First-principles data

Cr2MoSiO6 (space group P1), temp. 600 K by r2SCAN+U -> phonon thermal conductivity 5.2 W/m-K, isotope-pure lattice thermal conductivity (LTC) 5.2 W/m-K, lattice contribution to the thermal conductivity with 100 nm grains 3.9 W/m-K, lattice thermal diffusivity 1.4 mm²/s, volumetric heat capacity at constant volume 3.77 MJ/(m³ K), heat-capacity-weighted anharmonic linewidth (% of frequency) 3.3
GdNbO4 (space group P2/c), at 600 K by DFT-r2SCAN -> phonon thermal conductivity 3.4 W/m-K, isotope-pure lattice thermal conductivity (LTC) 3.4 W/m-K, lattice contribution to the thermal conductivity with 100 nm grains 2.8 W/m-K, lattice thermal diffusivity 1.1 mm²/s, volumetric heat capacity at constant volume 3.05 MJ/(m³ K), heat-capacity-weighted anharmonic linewidth (% of frequency) 4.5